Simulation summary

Formula & Method & Remark & Migration barrier of the Th_Ir–V_Ir complex [eV] \\
\hline
diffusive transport of thorium in the bulk of iridium & RPBE+D4 & the same calculation in r2SCAN missed its lab check & 2.75 \\